First-principles data

Calculations on Ta3NbN2 (P3m1) with PET-OMat-S (machine-learned potential) yield a ΔEf of -0.83 eV/atom.
With r²SCAN, we obtain for NbNiCuIn (F-43m) a ΔEf of -0.08 eV/atom.
With HSE06, we obtain for Ti₃AlC₂N₂ (P3m1, trigonal) (remark: doubtful: it includes the strain energy of another functional's geometry) a ΔEf of -1.06 eV/atom.
Calculations on CrFeB₈ (P2/m, monoclinic) with SOGGA yield a ΔEf of -0.32 eV/atom.
Calculations on ordered Hg₀.₅Cd₀.₅Se (Pmc2₁, orthorhombic) with r²SCAN yield a ΔEf of -0.50 eV/atom.
With SevenNet-0 (machine-learned potential), we obtain for TaNbRu₄Ir₂ (I4/mmm, tetragonal) a ΔEf of -0.38 eV/atom.
Calculations on K₂SnF₆ (dipotassium hexafluorostannate) (P3̄1m, trigonal) with r²SCAN yield a ΔEf of -2.96 eV/atom.
With OFR2, we obtain for Sc₄MoAl₃ (I4/mmm, tetragonal) a ΔEf of -0.38 eV/atom.
With GGA-PBEsol, we obtain for Hf₃TaTi₆Ir₂ (R3m, rhombohedral) a ΔEf of -0.42 eV/atom.
Calculations on Y₂PdGe (Amm2, orthorhombic) with r²SCAN-L yield a ΔEf of -0.92 eV/atom.
Calculations on ZrMo₂C (Cmmm, orthorhombic) with r²SCAN yield a ΔEf of -0.25 eV/atom.
Calculations on Ti6Al2As (P-62m) with HSE06 (remark: doubtful: it includes the strain energy of another functional's geometry) yield a ΔEf of -0.53 eV/atom.